{"formula": "rock-salt ScS", "sg": "Fm-3m", "case": "+1% biaxial strain in the (001) plane", "xc": "DFT (r2SCAN)", "D(E) averaged from about 0.2 eV below to about 0.2 eV above EF [states/eV per atom]": 0.532, "mean carrier speed at the Fermi energy [10⁵ m/s]": 7.262, "E_strained − E_unstrained [meV atom⁻¹]": 2.692, "average in-plane stress (tensile positive) [GPa]": 2.550}